Computed values

Q: What does r2SCAN-D4//ωB97X-D3(BJ) give for the gas-phase dissociative electron attachment e⁻ + AlH2(NEtMe2) → AlH(NEtMe2)⁻ (as loosely held pieces) + H (remark: not checked against measurements)?
A: The 0 K thermochemical threshold energy is 2.89 eV.

Task: estimate the CCSD(T)//ωB97X-D3(BJ) result for dissociative electron ionisation of an isolated BF3(NH3) molecule into BF2(NH3)⁺, atomic fluorine and 2 outgoing electrons (remark: not checked against measurements; a structure keeps a stray imaginary mode).
Answer: 0 K thermochemical threshold energy 12.74 eV

Task: estimate the r2SCAN-D4//ωB97X-D3(BJ) result for dissociative electron attachment to gas-phase PtCl2 yielding Cl⁻ and PtCl (remark: not checked against measurements).
Answer: 0 K thermochemical threshold energy 0.57 eV

Task: estimate the B2GP-PLYP-D3(BJ)//ωB97X-D3(BJ) result for the gas-phase dissociative ionization e⁻ + GeH2Me2 → GeH2Me⁺ + CH3 + 2 e⁻ (remark: not checked against measurements).
Answer: 0 K thermochemical threshold energy 10.58 eV

Task: estimate the r2SCAN-D4//ωB97X-D3(BJ) result for dissociative electron ionisation of an isolated SbH2Br molecule into SbH2⁺, atomic bromine and 2 outgoing electrons (remark: not checked against measurements).
Answer: 0 K thermochemical threshold energy 11.58 eV

Q: What does CCSD(T)//ωB97X-D3(BJ) give for the dissociative attachment of a free electron to AlH(OH)2 (gas phase, products Al(OH)2⁻ and H) (remark: not checked against measurements)?
A: The 0 K thermochemical threshold energy is 2.21 eV.

Q: What does r2SCAN-D4//ωB97X-D3(BJ) give for the gas-phase dissociative ionization e⁻ + SiH3(dmp) → SiH3⁺ + dmp + 2 e⁻ (dmp: 3-dimethylaminopropyl) (remark: not checked against measurements)?
A: The 0 K thermochemical threshold energy is 11.65 eV.

Task: estimate the ωB97M-V//ωB97X-D3(BJ) result for dissociative electron attachment to gas-phase CH2FCHF2 yielding H⁻ and CH2FCF2 (parent molecule: 1,1,2-trifluoroethane) (remark: not checked against measurements).
Answer: 0 K thermochemical threshold energy 3.52 eV